Calculated properties

When the reaction Si-O + HCl → Si-Cl + H-O of one molecule with one Si-O bond in MgSiO3 in non-crystalline form (at one 1.57 Å bond between the attacked Si (bonded to 4 O) and the leaving O (bonded to 1 Si and 1 Mg, bond angle 117°), selected for its low transition state) is calculated with r2SCAN+rVV10 (remark: this method missed its lab check on reaction energies; a learned potential made the glass; other bonds change too; the search is unsure in glasses with a metal; the molecule splits at another bond first; the attacked bond doesn't fully break), the free energy change of the reaction at 25 °C with every gaseous species at 1 bar is 1.75 eV, the free energy change of the reaction at 400 °C with every gaseous species at 1 bar is 2.37 eV and the free energy change of the reaction at 900 °C with every gaseous species at 1 bar is 3.18 eV.
When the reaction Si-C + CH3OH → Si-OCH3 + H-C of one molecule with one Si-C bond in amorphous Si40C44H60 (SiC:H, [H] = 42 at.%) (one site picked for a low TS, d(Si–C) = 1.88 Å, CN(attacked Si) = 4 C, CN(leaving C) = 4 Si, ∠Si–C–Si = 85°, 119°, 137° to the bond) is calculated with r2SCAN+rVV10 (remark: this method missed its lab check on reaction energies; the glass is a bond-switching model; other bonds change too; the attacked bond doesn't fully break), the free energy change of the reaction at 25 °C with every gaseous species at 1 bar is 1.47 eV, the free energy change of the reaction at 400 °C with every gaseous species at 1 bar is 2.16 eV and the free energy change of the reaction at 900 °C with every gaseous species at 1 bar is 3.02 eV.
We ran r2SCAN+rVV10 on the reaction Si-O + HBr → Si-Br + H-O of one molecule with one Si-O bond in organosilicate glass (SiCOH) with one methyl group to three Si (modelled as Si30C10O55H30) (at one 1.63 Å bond picked as typical, with the attacked Si bonded to 3 O and 1 C, and the leaving O to 2 Si at an angle of 144° to the bond) (remark: this method missed its lab check on reaction energies; the glass is a bond-switching model; the attacked bond doesn't fully break) and found that its free energy change of the reaction at 25 °C with every gaseous species at 1 bar is 1.70 eV, its free energy change of the reaction at 400 °C with every gaseous species at 1 bar is 2.28 eV and its free energy change of the reaction at 900 °C with every gaseous species at 1 bar is 3.02 eV.
When the reaction Si-N + H2S → Si-SH + H-N of one molecule with one Si-N bond in non-crystalline SiOCN with 11 atom % H (represented by Si40O40N18C10H14) (at one 1.75 Å Si–N bond selected for a low-energy product, attacked Si coordinated by 2 O and 2 N, leaving N by 3 Si at 125° and 126° to that bond) is calculated with r2SCAN+rVV10 (remark: this method missed its lab check on reaction energies; the glass is a bond-switching model), the free energy change of the reaction at 25 °C with every gaseous species at 1 bar is -0.12 eV, the free energy change of the reaction at 400 °C with every gaseous species at 1 bar is 0.50 eV and the free energy change of the reaction at 900 °C with every gaseous species at 1 bar is 1.27 eV.
When the reaction Si-O + CH3OH → Si-OCH3 + H-O of one molecule with one Si-O bond in amorphous Si2N2O (at one 1.64 Å bond picked as typical, with the attacked Si bonded to 1 O and 3 N, and the leaving O to 2 Si at an angle of 128° to the bond) is calculated with r2SCAN+rVV10 (remark: this method missed its lab check on reaction energies; a learned potential made the glass; other bonds change too; the attacked bond doesn't fully break), the free energy change of the reaction at 25 °C with every gaseous species at 1 bar is 2.68 eV, the free energy change of the reaction at 400 °C with every gaseous species at 1 bar is 3.46 eV and the free energy change of the reaction at 900 °C with every gaseous species at 1 bar is 4.44 eV.
We ran r2SCAN+rVV10 on the reaction Si-C + H2 → Si-H + H-C of one molecule with one Si-C bond in a-SiCN:H with 21 at.% H (modeled as Si46N32C26H28) (site selected as typical, Si–C distance 1.9 Å, first shell of 3 N and 1 C for the attacked Si, 1 H and 3 Si for the leaving C, Si–C–neighbor angles 87°, 123°, 136°) (remark: this method missed its lab check on reaction energies; the glass is a bond-switching model; this glass's gap and easiest reactions may be those of defects) and found that its free energy change of the reaction at 25 °C with every gaseous species at 1 bar is 2.71 eV, its free energy change of the reaction at 400 °C with every gaseous species at 1 bar is 3.23 eV and its free energy change of the reaction at 900 °C with every gaseous species at 1 bar is 3.94 eV.
When the reaction Si-O + HCl → Si-Cl + H-O of one molecule with one Si-O bond in Si4O5N2 in non-crystalline form (representative scissile bond of 1.64 Å, attacked Si center bearing 3 O and 1 N, departing O 2-fold coordinated by Si with a bond angle of 117°) is calculated with r2SCAN+rVV10 (remark: this method missed its lab check on reaction energies; a learned potential made the glass), the free energy change of the reaction at 25 °C with every gaseous species at 1 bar is 1.81 eV, the free energy change of the reaction at 400 °C with every gaseous species at 1 bar is 2.40 eV and the free energy change of the reaction at 900 °C with every gaseous species at 1 bar is 3.16 eV.